First-principles data

Within HSE06, Ba on Zn's site in MgZn7Se8 (space group F-43m) (an ordered alloy, on the 4b site with 4 Se neighbours at a mean 2.47 Å) (remark: this charge state isn't settled) is found to have a nearest-neighbour Ba–Se distance, charge state +1 of 2.95 Å, a magnitude of the Ba displacement from its lattice site for defect charge +1 of 0.82 Å, a nearest-neighbour Ba–Se distance, charge state 0 of 2.95 Å and a magnitude of the Ba displacement from its lattice site for defect charge 0 of 0.71 Å.